Pd3In (Pm-3m), Fe substituting for In, 1 in 8 by hybrid DFT (HSE06) (remark: doubtful: it includes the strain energy of another functional's geometry) => energy of substitution 1.15 eV
2H-TaSe2 (No. 194), tantalum-site gadolinium (Gd_Ta), substitution level 1/8 by rVV10 => energy of substitution -0.73 eV
CsRbTe (No. 129), tellurium-site antimony (Sb_Te), substitution level 1/8 by PET-OMat-S (machine-learned potential) => energy of substitution 2.40 eV
Au2Sn2Sb (No. 36), tin-site silicon (Si_Sn) (next to 3 Au and 1 Sb), substitution level 1/12 by DFT-PBEsol => energy of substitution 0.36 eV
L12 TiPt3, platinum-site aluminum (Al_Pt), substitution level 1/24 by DFT (r2SCAN) => energy of substitution 0.26 eV
Au3Ag12Cu (No. 123), gold-site nickel (Ni_Au) (site 1 of 2), substitution level 1/6 by DFT (r2SCAN) => energy of substitution 1.20 eV
FrKCl2 (R-3m), Rb substituting for K, 1 in 7 by BEEF-vdW (remark: doubtful: it includes the strain energy of another functional's geometry) => energy of substitution -0.02 eV
Cd5ZnS5Te (P3m1), Ag substituting for Cd (site 3 of 5), 1 in 20 by DFT-PBEsol => energy of substitution 1.43 eV
KYTe2 (No. 166), tellurium-site antimony (Sb_Te), substitution level 1/14 by hybrid DFT (HSE06) => energy of substitution 2.74 eV
Nb3Au2 (No. 139), gold-site chromium (Cr_Au), substitution level 1/10 by DFT-PBEsol => energy of substitution 1.62 eV
beta-PbO2 (No. 136), oxygen-site sulfur (S_O), substitution level 1/16 by DFT (r2SCAN) => energy of substitution 2.39 eV
1T-SnS2, tin-site gold (Au_Sn), substitution level 1/9 by DFT (LDA) (remark: doubtful: it includes the strain energy of another functional's geometry) => energy of substitution 2.01 eV
VWTaC3 (No. 156), vanadium-site titanium (Ti_V), substitution level 1/4 by DFT-PBEsol => energy of substitution -1.23 eV
ordered MoS0.5Se1.5 (No. 25), molybdenum-site iron (Fe_Mo) (site 3 of 4), substitution level 1/8 by PET-OMat-S (machine-learned potential) (remark: doubtful: it includes the strain energy of another functional's geometry) => energy of substitution 2.15 eV
In2Ga4AsSb5 (No. 156), antimony-site tin (Sn_Sb) (site 3 of 5), substitution level 1/15 by PET-OMat-S (machine-learned potential) => energy of substitution 0.57 eV
cotunnite HfO2 (Pnma), Re substituting for Hf, 1 in 8 by PET-OMat-S (machine-learned potential) => energy of substitution 8.56 eV